Calculated properties

| Compound | Symmetry | Case | Functional | Remark | Result | lab value |
|---|---|---|---|---|---|---|
| Sc4GeSe3 | Pmmm, orthorhombic | - | r²SCAN | - | density of states within about 0.4 eV of the Fermi level 0.430 states/eV per atom; energy relative to the I4/mmm order 10.52 meV/atom | - |
| CaPdAgPb2 | I-4m2, tetragonal | - | PET-OMat-S (machine-learned potential) | without LO-TO splitting | highest zone-center phonon 144 cm⁻¹ | - |
| KAsN2 | Fd-3m | - | r²SCAN | doubtful | hole mass (harmonic mean over directions) 1.032 m_e | - |
| AuAg6 | R-3m, rhombohedral | pressure: 2.5 GPa | r²SCAN | - | density of states within about 0.2 eV of the Fermi level 0.265 states/eV per atom | - |
| MgPb3Se4 | P-43m | - | HSE06 | - | volume 36.3 Å³ per atom | - |
| HgZnSe2 | Cm | - | r²SCAN | - | computed band gap 0.21 eV | - |
| Nb6WPd | I4/mmm, tetragonal | - | HSE06 | - | lowest optical phonon at the zone centre (negative if imaginary) 120.0 cm⁻¹ | - |
| CaPd5AlGa | I4mm, tetragonal | - | PBEsol | - | volume 15.5 Å³ per atom | - |
| InN | F-43m, cubic | +6.75% shear deformation between [110] and [001] | HSE06 | - | computed smallest direct gap 0.357 eV; energy relative to the unstrained cell 21.16 meV/atom; shear stress 6.364 GPa | unstrained InN (zincblende, F-43m): band gap = 0.61 eV (direct) |
| LaPd3Ge | Imma | - | r²SCAN | - | density of states within about 0.2 eV of the Fermi level 0.504 states/eV per atom; shear modulus (Hill average) 28.29 GPa; Young's modulus (Hill average) 77.58 GPa; Poisson's ratio (Hill average) 0.371; longitudinal speed of sound in a polycrystal 3.964 km/s; transverse speed of sound in a polycrystal 1.795 km/s | - |
| Zn2Si2PSb2As | C2, monoclinic | - | CHGNet 0.3.0+D3(BJ) (machine-learned potential) | - | volume 23.3 Å³ per atom | - |
| C22H24O4 | P-1, triclinic | - | GW (G0W0 from PBE) | - | computed smallest direct gap 4.540 eV | - |
| Ti4FeCo3 | P4/mmm, tetragonal | - | EAM (force field) | - | elastic constant C44 89.27 GPa; Poisson's ratio (Hill average) 0.371; longitudinal speed of sound in a polycrystal 5.406 km/s; transverse speed of sound in a polycrystal 2.451 km/s; elastic Debye temperature 340.2 K | - |
| B2 NiMn | Pm-3m | +1% biaxial strain in the (001) plane, other dimensions held | HSE06 | - | density of states within about 0.2 eV of the Fermi level 0.126 states/eV per atom; spin polarisation near the Fermi level 100 %; largest spin moment on one atom 4.008 μB | - |
| Tl2TeS4 | C2/m | - | rev-vdW-DF2 | - | shear modulus (Hill average) 10.11 GPa; Young's modulus (Hill average) 25.95 GPa; Poisson's ratio (Hill average) 0.284 | - |
| Mo3VS2Se6 | Pm, monoclinic | (001) biaxial strain, ε = +2.4% | r2SCAN+D3(BJ) | - | volume 20.3 Å³ per atom | - |